First-principles data

[optPBE-vdW] Zr6O3N (R3): calculated electronic band gap = 0.00 eV
[HSE06] HgCoC4N4Se4 (I-4, no. 82): calculated electronic band gap = 3.08 eV
[PBEsol+DMFT] Li4CoSn2S7 (C2): calculated electronic band gap = 2.28 eV
[HSE06] Y2Si2O7 (P21/m), +1% biaxial strain in the (010) plane, other dimensions held: calculated electronic band gap = 6.98 eV
[SCAN] NiCu6Ge (P-6m2), on the lattice of PdCu6Ge: calculated electronic band gap = 0.00 eV
[r²SCAN+rVV10] Ag2Cu7 (P-31m, no. 162): calculated electronic band gap = 0.00 eV
[PBEsol] Sr2Zn2As3 (C2/m, no. 12), -2.4% biaxial strain in the (001) plane: calculated electronic band gap = 0.00 eV
[HLE17] Ti2RuSi2 (P4/mbm), -1.6% uniaxial strain along [100]: calculated electronic band gap = 0.00 eV
[HSE06] CsPdC2N2Br (I4/mmm, no. 139), at 4 GPa: calculated electronic band gap = 2.29 eV
[PBEsol] MoMn3S4 (P-43m) (remark: doubtful): calculated electronic band gap = 0.00 eV
[HSE06+D3] Ga6Al2Se5S3 (P3m1, no. 156), -1.5% biaxial strain in the (0001) plane: calculated electronic band gap = 2.01 eV
[mBJ] BeSiSb2 (Amm2): calculated electronic band gap = 0.00 eV
[v2-sregTM] Ta6GaAl (P-6m2, no. 187): calculated electronic band gap = 0.00 eV
[AM05] La3Pt3Bi4 (I-43d, no. 220): calculated electronic band gap = 0.00 eV
[r²SCAN] RuCo2Ni2Si10 (R3m), +2.4% uniaxial strain along [0001]: calculated electronic band gap = 0.00 eV
[HSE06] MgTiN2 (Pnma, no. 62): calculated electronic band gap = 1.65 eV